Calculations on rhombohedral PuCeO4 (space group R-3m) with r2SCAN yield a nearest neighbours (Pu–O) of 2.33 Å and a nearest neighbours (Ce–O) of 2.35 Å.

With r2SCAN, we obtain for orthorhombic CrNdB4 (space group Pbam) a nearest neighbours (B–B) of 1.71 Å, a nearest neighbours (Cr–B) of 2.32 Å and a nearest neighbours (Nd–B) of 2.71 Å.